Computed values

According to PET-MAD-S 1.6 (machine-learned potential), Ti3WPd2 (Cmmm) (remark: without LO-TO splitting) has a top zone-centre optical mode of 266 1/cm.

At the evGW0@r2SCAN level, CsBr3 (#2) shows a calculated energy gap of 4.58 eV.

At the MS2 level, Ba3Sr3As2PBr3 (#8) (+1.2% (010) biaxial strain) shows a calculated minimum direct band gap of 1.623 eV.

At the GGA-PBEsol level, Mg2SnTe3 (#71) (remark: without LO-TO splitting) shows a top zone-centre optical mode of 207 1/cm.

According to GGA-PBEsol, Cd3BeS2Se2 (#160) has an elastic stiffness constant C13 of 44.15 GPa, an elastic stiffness constant C33 of 117.5 GPa, an elastic stiffness constant C44 of 16.00 GPa, a Voigt-Reuss-Hill Poisson ratio ν_VRH of 0.358, a polycrystalline longitudinal sound velocity of 4.120 km/s and a transverse wave speed c_T in a polycrystalline solid of 1.936 km/s.

According to GGA-PBEsol, Pb3Sn3Se2Te4 (#12) has an arithmetic mean of the Voigt and Reuss shear moduli of 27.92 GPa, a Young's modulus E in the Hill approximation of 70.00 GPa, a Voigt-Reuss-Hill Poisson ratio ν_VRH of 0.254, a polycrystalline longitudinal sound velocity of 3.370 km/s, a transverse wave speed c_T in a polycrystalline solid of 1.936 km/s and a θ_D from elastic constants of 204.7 K.

At the WC level, MnSnAl (#131) shows a DOS near E_F (about ±0.2 eV) of 0.672 states/eV per atom, a spin polarisation near the Fermi level of 0.66 % and a maximum local spin moment of 1.602 Bohr magnetons.

According to GGA-PBEsol, BeCdZn2S4 (#8) has a static ε_r of 9.1.